Calculated properties

HgZnSSe (space group P3m1), -3% biaxial strain in the (0001) plane by Stillinger-Weber (force field) => total energy per atom referenced to zero strain 14.29 meV/atom, average in-plane normal stress (+ tensile, − compressive) -3.129 GPa
Ba2Zr6BCl17 (space group I4/m, no. 87), +2.4% biaxial (110) strain at constant perpendicular cell length by PET-MAD-S 1.6 (machine-learned potential) => total energy per atom referenced to zero strain 4.914 meV/atom, average in-plane normal stress (+ tensile, − compressive) 1.188 GPa
MgZnO2 (space group R-3m, no. 166), uniaxially strained by -2.25% along [0001], zero transverse strain by PET-OMat-S+D3(BJ) (machine-learned potential) => total energy per atom referenced to zero strain 4.882 meV/atom, uniaxial stress (+ tensile, − compressive) -7.244 GPa
ZrTi3O8 (space group C222, no. 21), +1.2% equibiaxial strain in (100) by GFN1-xTB (tight binding) => total energy per atom referenced to zero strain 1.870 meV/atom, average in-plane normal stress (+ tensile, − compressive) 2.256 GPa